According to DFT-PBEsol, Fe2Co5Pd3 (P3m1, #156) has a mean atomic volume of 12 Å3/atom.

At the rSCAN level, Si2CGe (Cm, #8) (under biaxial strain of -1% in the (010) plane) shows a computed VBM–CBM gap of 0.0 eV.